{"formula": "α-cristobalite SiO2(101) with 4.9 single silanols per nm²", "case": "band of the O-H stretch of OH bonded to Zr (the 2nd highest in wavenumber of 3 such; one mode per cell) at the reacting site before the step Zr-O-H* + HfCl4 → Zr-O-HfCl3* + HCl (earlier: ZrCl4 binds at O-H and loses Cl as HCl, then H2O replaces the grafted group's Cl with OH, releasing HCl (three times)), 1.6 nm² cell", "xc": "r²SCAN+rVV10", "⟨d⟩ of the stretching bonds [Å]": 0.960, "Cartesian force constant of the bonded pair projected onto the bond axis [eV/Å²]": 50.8}
{"formula": "otherwise H-terminated Si(001)-2×1", "case": "band of the Ge-B stretch of BH2 bonded to Ge and Si (mixed with the Si-B stretch of BH2 bonded to Ge and Si; one mode per cell) at the reacting site after the step B2H6(g) → BH3* + BH3(g) (at the two atoms of one dimer (bare Si and bare Ge)), computational cell 2.4 nm² in area", "xc": "rev-vdW-DF2", "remark": "the product may have lower forms", "⟨d⟩ of the stretching bonds [Å]": 2.137}
{"formula": "a-InGaZnO4 terminated by OH at an areal density of 6.9 nm⁻²", "case": "band of the Si-H stretch of SiH3 bonded to O (the 3rd highest in wavenumber of 3 such; one mode per cell) at the reacting site before the step O-H* + O-SiH3* → (O)2SiH2* + H2 (earlier: SiH3(NiPr2) binds at O-H and loses NiPr2 as HNiPr2), computational cell 1.2 nm² in area", "xc": "GGA-PBEsol", "remark": "one small patch, and a learned potential made the glass", "⟨d⟩ of the stretching bonds [Å]": 1.517}
{"formula": "β-Si3N4(0001) with 6.0 NH2/nm² and 6.0 NH/nm²", "case": "band of the symmetric N-H stretch of weakly hydrogen-bonded NH2 bonded to Si (one mode per cell) at the reacting site after the step N-H* + Si(nPr)(OMe)3 → N-Si(nPr)(OMe)2* + MeOH, computational cell 1.5 nm² in area", "xc": "r²SCAN+rVV10", "remark": "the product may have lower forms", "⟨d⟩ of the stretching bonds [Å]": 1.013, "Cartesian force constant of the bonded pair projected onto the bond axis [eV/Å²]": 41.4, "hydrogen bond length H···N or H···O [Å]": 2.50}